Computed values

| crystal | space group | method | result |
|---|---|---|---|
| TaPtMgO6 | P4_2nm | r2SCAN | mean Bader atomic volume of magnesium 4.6 Å^3; mean Bader atomic volume of platinum 11.7 Å^3; mean Bader atomic volume of tantalum 9.1 Å^3; mean Bader atomic volume of oxygen 12.5 Å^3 |
| Pd2ScSb | Fm-3m | r2SCAN | mean Bader atomic volume of scandium 10.6 Å^3; mean Bader atomic volume of palladium 19.3 Å^3; mean Bader atomic volume of antimony 21.5 Å^3 |
| LiSr2InI6 | R3 | r²SCAN+rVV10 | mean Bader atomic volume of lithium 4.4 Å^3; mean Bader atomic volume of strontium 20.8 Å^3; mean Bader atomic volume of indium 31.6 Å^3; mean Bader atomic volume of iodine 55.5 Å^3 |
| SnGe2Cl6 | C2/c | r²SCAN+rVV10 | mean Bader atomic volume of tin 26.8 Å^3; mean Bader atomic volume of germanium 18.7 Å^3; mean Bader atomic volume of chlorine 30.2 Å^3 |
| Ga2Ru3Zr | P-3m1 | r2SCAN | mean Bader atomic volume of zirconium 11.7 Å^3; mean Bader atomic volume of ruthenium 17.4 Å^3; mean Bader atomic volume of gallium 12.2 Å^3 |
| ZnLiRbBr4 | P2_1/m | r²SCAN+rVV10 | mean Bader atomic volume of rubidium 29.2 Å^3; mean Bader atomic volume of lithium 4.0 Å^3; mean Bader atomic volume of zinc 13.4 Å^3; mean Bader atomic volume of bromine 40.3 Å^3 |
| EuK2I4 | Pbam | r²SCAN+rVV10 | mean Bader atomic volume of potassium 22.7 Å^3; mean Bader atomic volume of europium 22.6 Å^3; mean Bader atomic volume of iodine 55.9 Å^3 |
| C6H16B10 | P-1 | r²SCAN+rVV10 | mean Bader atomic volume of carbon 9.9 Å^3; mean Bader atomic volume of hydrogen 9.6 Å^3; mean Bader atomic volume of boron 5.9 Å^3 |
| LaTiO2N | P21 | r2SCAN | mean Bader atomic volume of lanthanum 17.7 Å^3; mean Bader atomic volume of titanium 7.0 Å^3; mean Bader atomic volume of oxygen 12.1 Å^3; mean Bader atomic volume of nitrogen 12.8 Å^3 |
| Ag2RhCa8 | C2/m | r2SCAN | mean Bader atomic volume of calcium 19.4 Å^3; mean Bader atomic volume of rhodium 64.5 Å^3; mean Bader atomic volume of silver 58.5 Å^3 |
| Ir2Li6O7 | P-1 | r2SCAN | mean Bader atomic volume of lithium 3.0 Å^3; mean Bader atomic volume of iridium 11.9 Å^3; mean Bader atomic volume of oxygen 13.9 Å^3 |
| Ga8Pt3Ca3 | C2/m | r2SCAN | mean Bader atomic volume of calcium 13.1 Å^3; mean Bader atomic volume of platinum 25.9 Å^3; mean Bader atomic volume of gallium 17.5 Å^3 |
| Ca2Pt3AgGa4 | P-4m2 | r2SCAN | mean Bader atomic volume of calcium 13.9 Å^3; mean Bader atomic volume of platinum 27.1 Å^3; mean Bader atomic volume of silver 20.3 Å^3; mean Bader atomic volume of gallium 15.5 Å^3 |
| Cs3KBr4 | Cmmm | r²SCAN+rVV10 | mean Bader atomic volume of cesium 40.4 Å^3; mean Bader atomic volume of potassium 24.1 Å^3; mean Bader atomic volume of bromine 48.9 Å^3 |
| Tl2KCsCl4 | P2/m | r²SCAN+rVV10 | mean Bader atomic volume of cesium 37.2 Å^3; mean Bader atomic volume of potassium 22.7 Å^3; mean Bader atomic volume of thallium 33.3 Å^3; mean Bader atomic volume of chlorine 36.3 Å^3 |
| CdDy2Ge2 | P4/mbm | r2SCAN | mean Bader atomic volume of dysprosium 17.9 Å^3; mean Bader atomic volume of cadmium 25.1 Å^3; mean Bader atomic volume of germanium 24.8 Å^3 |
| Cd2CaBr6 | C2/m | r²SCAN+rVV10 | mean Bader atomic volume of calcium 13.4 Å^3; mean Bader atomic volume of cadmium 17.0 Å^3; mean Bader atomic volume of bromine 36.6 Å^3 |
| CH2N6O2 | P-1 | r²SCAN+rVV10 | mean Bader atomic volume of carbon 4.6 Å^3; mean Bader atomic volume of hydrogen 2.5 Å^3; mean Bader atomic volume of oxygen 15.1 Å^3; mean Bader atomic volume of nitrogen 12.9 Å^3 |
| C5H4NI | Fdd2 | r²SCAN+rVV10 | mean Bader atomic volume of carbon 11.1 Å^3; mean Bader atomic volume of hydrogen 6.2 Å^3; mean Bader atomic volume of nitrogen 15.0 Å^3; mean Bader atomic volume of iodine 44.7 Å^3 |
| CrGaO3 | C2/c | r²SCAN+U | mean Bader atomic volume of gallium 8.5 Å^3; mean Bader atomic volume of chromium 7.7 Å^3; mean Bader atomic volume of oxygen 12.2 Å^3 |
| Ga7Pt12Ba2 | P-6 | r2SCAN | mean Bader atomic volume of barium 22.4 Å^3; mean Bader atomic volume of platinum 20.0 Å^3; mean Bader atomic volume of gallium 11.8 Å^3 |
| MgTl2CsF5 | Immm | r2SCAN | mean Bader atomic volume of cesium 33.4 Å^3; mean Bader atomic volume of thallium 29.5 Å^3; mean Bader atomic volume of magnesium 4.4 Å^3; mean Bader atomic volume of fluorine 14.6 Å^3 |
| NaCl-type YTe | - | r²SCAN+rVV10 | mean Bader atomic volume of yttrium 17.3 Å^3; mean Bader atomic volume of tellurium 40.5 Å^3 |
| CoMg2La2 | P4/mmm | r2SCAN | mean Bader atomic volume of lanthanum 28.7 Å^3; mean Bader atomic volume of magnesium 25.2 Å^3; mean Bader atomic volume of cobalt 32.9 Å^3 |